LAK on r2SCAN geometries gives a Ga atom (bonded to 4 O; 3.20 Å from the defect) at an O vacancy (charge 0; the missing O was bonded to 1 In, 2 Ga and 1 Zn; nearest metals Ga at 1.7 Å, Ga at 1.7 Å, Zn at 1.8 Å, In at 2.7 Å and Ga at 3.2 Å) in In-Ga-Zn oxide (amorphous, 1:3:6 metal atomic ratio) (remark: such values missed their lab check; a learned potential made the glass) a C_Q(⁷¹Ga) of 8.4 MHz.
LAK on r2SCAN geometries predicts that a Ga atom (bonded to 4 O; 3.39 Å from the defect) at an O vacancy (charge +2; the missing O was bonded to 2 In and 2 Zn; nearest metals In at 2.0 Å, Zn at 2.2 Å, Zn at 2.3 Å, Ga at 3.4 Å and Ga at 3.8 Å) in amorphous InGaZnO4 of low density (5.24 g/cm³) (remark: such values missed their lab check; a learned potential made the glass; includes a lasting rearrangement of the glass) has a C_Q(⁷¹Ga) of 25.3 MHz.